Computed values

| Crystal | Symmetry | Case | Theory | Remark | Highest-frequency Γ mode without LO–TO splitting [cm^-1] |
|---|---|---|---|---|---|
| ZrIr₂Pd | P4/mmm, #123 | with the lattice vectors of ZrIr₂Ni | PET-OMat-S (machine-learned potential) | without LO-TO splitting | 236 |